Simulation summary

r2SCAN+rVV10 predicts that FC6H4NH2 adsorbed on bare Ru(0001) (1.01 nm² cell) has a shortest distance from the molecule's C to the surface's Ru of 2.09 Å, a shortest distance from the molecule's N to the surface's Ru of 2.22 Å, an elongation of the molecule's most stretched C-C bond on adsorption of 5 % and a net Bader charge of the adsorbed molecule of -0.41 e.